DFT results

When Al on Hf's site next to Ta on Hf's site in HfZrO4 (Pc) (an ordered alloy, in its lowest form at each charge) is calculated with DFT-r2SCAN (remark: the supercell may bias an open shell's anisotropy; not checked against measurements), the biaxial strain coefficient of the formation energy ((001) plane, tensile strain positive) in charge state -1, Fermi energy at the valence-band maximum is 62 meV/% and the rate of change of formation energy with axial tensile strain, stress applied along [100] only, charge -1, electron chemical potential at the valence band maximum is 14 meV/%.